Computed values

Y4PtAg in F-43m | DFT-r2SCAN (remark: metallic, and in good metals electrons carry most of the heat) | bulk modulus divided by modulus of rigidity: 2.41 | longitudinal speed of sound: 3.78 km s⁻¹ | S-wave velocity VS: 1.95 km s⁻¹ | average sound velocity: 2.19 km s⁻¹ | θD: 219 K | minimal lattice thermal conductivity (k_min): 0.49 W m⁻¹ K⁻¹
CaMgIn in P-62m | DFT-r2SCAN (remark: metallic, and in good metals electrons carry most of the heat) | bulk modulus divided by modulus of rigidity: 1.31 | longitudinal speed of sound: 4.61 km s⁻¹ | S-wave velocity VS: 2.84 km s⁻¹ | average sound velocity: 3.13 km s⁻¹ | θD: 311 K | minimal lattice thermal conductivity (k_min): 0.64 W m⁻¹ K⁻¹